Cu2PS5 (No. 1) was studied in HSE06, where its calculated minimum direct band gap equals 1.12 eV.
HgCa3 (No. 62) was studied in r²SCAN, where its 44 component of the elastic stiffness tensor in Voigt notation equals 11.7 GPa, its 55 component of the elastic stiffness tensor in Voigt notation equals 14.9 GPa and its 66 component of the elastic stiffness tensor in Voigt notation equals 17.9 GPa.
Within r2SCAN+rVV10, ScAg2KCl6 (No. 146) is found to have an electron mass m* in the basal (ab) plane of 6.5 m_e and a conduction-band effective mass along c of 25 m_e.
Within r²SCAN, ScCu4Ag (F-43m) is found to have a principal component of the electric field gradient at the scandium site of 0.00 ×10²¹ V/m², a principal component of the electric field gradient at the copper site of -4.03 ×10²¹ V/m², an asymmetry parameter η of the Cu EFG tensor of 0.00, a magnitude of CQ(Cu) of 21.5 MHz, a highest Cu NQR frequency of 10.7 MHz and a principal component of the electric field gradient at the silver site of 0.00 ×10²¹ V/m².
VTiY2O6 (No. 14) was studied in r2SCAN+U, where its hull distance equals 0.0 meV atom⁻¹ and its mass per unit volume equals 5.39 g/cm³.
Y2NiIn3 (Pmm2) was studied in r²SCAN, where its E_f equals -0.51 eV per atom.
Within r²SCAN, In2AgPt2 (No. 127) is found to have an interband ε2 at 3 eV of 9.3 and an interband ε2 at 5 eV of 6.3.
InCs2As (No. 38) was studied in r2SCAN+rVV10, where its magnitude of CQ(As) equals 26.0 MHz and its highest As NQR frequency equals 13.6 MHz.
Within r²SCAN, Ta3TiLaO11 (No. 5) is found to have a cohesive energy with SOC of 7.21 eV per atom.
Sn4Cu4Ho3 (No. 71) was studied in r²SCAN, where its interband ε2 at 3 eV equals 18 and its interband ε2 at 5 eV equals 8.7.
Within r2SCAN+U, Mn2P5O16 (No. 13) is found to have a width of the fully spin-polarized energy window below the VBM of 1.61 eV and an opposite-spin conduction band edge above the CBM of 2.43 eV.
LaVO2(IO3)4·H2O (No. 4) was studied in r2SCAN shifted to the HSE06 gap, where its RI (long-wavelength limit) equals 1.99, its high-frequency dielectric constant equals 3.97, its index of refraction at 589 nm equals 2.05, its optical anisotropy Δn in the long-wavelength limit equals 0.053, its birefringence value (Δn) at λ = 589 nm equals 0.062 and its Abbe no. equals 26.
Within r²SCAN, Ga4Pd3RhSr2 (No. 115) is found to have a bare plasma frequency ωpl of 4.16 eV, a Fermi-surface rms average of vF of 5.63 ×10⁵ m/s, a resistivity–mean free path product (ρλ) of 17.3 ×10⁻¹⁶ Ω m², a lowest plasma frequency ωp of 3.65 eV, a ħω_p (max) of 4.39 eV and a product of resistivity and electron mean free path along the most favourable axis of 14.8 ×10⁻¹⁶ Ω m².
Within r²SCAN, Zn2Au6Cu (No. 12) is found to have a CIELAB lightness L* of 88, a color coordinate a* of 7, a CIELAB b* (+ yellow, − blue) of 19 and a C*ab of 20.
Sr2TlAtO6 (No. 146) was studied in r2SCAN shifted to the HSE06 gap, where its RI (long-wavelength limit) equals 2.40, its high-frequency dielectric constant equals 5.77, its index of refraction at 589 nm equals 2.74, its optical anisotropy Δn in the long-wavelength limit equals 0.046, its birefringence value (Δn) at λ = 589 nm equals 0.056 and its direct absorption onset at α = 1 μm⁻¹ equals 2.51 eV.
PdSb3 (No. 204) was studied in r2SCAN+rVV10, where its magnitude of CQ(Sb) equals 105 MHz and its highest Sb NQR frequency equals 28.6 MHz.
Sn2MnSrBr8 (No. 10) was studied in r2SCAN+U+rVV10, where its largest on-site spin moment (sphere-integrated) equals 4.56 μ_B.
Within r²SCAN, AgAsSeS (No. 6) is found to have a g(EF) of 0.008 per eV per atom.
Within r²SCAN, CuPtNb6 (No. 200) is found to have a volume per atom of 17.0 A^3/atom.
Within r²SCAN, In5MnHf (No. 123) is found to have a calculated band-gap energy (incl. SOC) of 0.00 eV.
U2CeNa3N6 (No. 12) was studied in r2SCAN shifted to the HSE06 gap, where its RI (long-wavelength limit) equals 2.45, its high-frequency dielectric constant equals 5.98, its index of refraction at 589 nm equals 2.63, its optical anisotropy Δn in the long-wavelength limit equals 0.519, its birefringence value (Δn) at λ = 589 nm equals 0.664 and its direct absorption onset at α = 1 μm⁻¹ equals 2.46 eV.
Within r2SCAN+rVV10, Tl3AsS4 fangite is found to have a conduction-band effective mass along c of 1.1 m_e, a me*[100] of 1.6 m_e and a me*[010] of 1.9 m_e.
In4RhSc5 (No. 123) was studied in r²SCAN, where its ⟨V_Bader⟩(Sc) equals 13.0 Å^3, its ⟨V_Bader⟩(Rh) equals 25.2 Å^3 and its ⟨V_Bader⟩(In) equals 30.4 Å^3.
Within r²SCAN, ZnMg2As2 (No. 72) is found to have a 44 component of the elastic stiffness tensor in Voigt notation of 56.9 GPa, a 55 component of the elastic stiffness tensor in Voigt notation of 49.2 GPa and a 66 component of the elastic stiffness tensor in Voigt notation of 36.9 GPa.
Within r²SCAN, Al2ZnSc (No. 123) is found to have an absorption cross section per unit volume of a small sphere in water from 400 to 700 nm of 12 μm²/μm³ and an absorption cross section per unit volume of a small sphere in water from 700 to 1350 nm of 5.9 μm²/μm³.
Within r2SCAN+U, Mn3RbO8 (No. 12) is found to have a 4p-projected electron count per Rb site in the occupied bands of 6.0, a barycentre of the filled part of the Rb 4p band referenced to the valence band edge Ev of -9.15 eV, a 3d-projected electron count per Mn site in the occupied bands of 4.8, a barycentre of the filled part of the Mn 3d band referenced to the valence band edge Ev of -4.76 eV, a 2p-projected electron count per O site in the occupied bands of 4.8 and a barycentre of the filled part of the O 2p band referenced to the valence band edge Ev of -3.48 eV.
Within r²SCAN, Au3Sc (No. 139) is found to have a volume per atom of 18.0 A^3/atom.
PuPaCa2N4 (No. 10) was studied in r²SCAN, where its NN Pa–N separation equals 2.31 Å, its NN Pu–N separation equals 2.44 Å and its NN Ca–N separation equals 2.52 Å.
ScFeRuP2 (I-4m2) was studied in r²SCAN, where its interband ε2 at 0.5 eV equals 30, its interband ε2 at 0.75 eV equals 30, its interband ε2 at 1 eV equals 29, its interband ε2 at 1.25 eV equals 20, its interband ε2 at 1.5 eV equals 20 and its interband ε2 at 2 eV equals 13.
Within r²SCAN, SrCoSn2 (Cmcm) is found to have a g(EF) of 0.40 per eV per atom.
Ni2ScLaSi2 (No. 164) was studied in r²SCAN, where its interband ε2 at 3 eV equals 13 and its interband ε2 at 5 eV equals 8.4.
Within r²SCAN, MoBa3O6 (No. 14) is found to have a 44 component of the elastic stiffness tensor in Voigt notation of 32.7 GPa, a 55 component of the elastic stiffness tensor in Voigt notation of 28.6 GPa, a 66 component of the elastic stiffness tensor in Voigt notation of 45.8 GPa, a 15 component of the elastic stiffness tensor in Voigt notation of -7.2 GPa, a 25 component of the elastic stiffness tensor in Voigt notation of 13.2 GPa and a 35 component of the elastic stiffness tensor in Voigt notation of -10.5 GPa.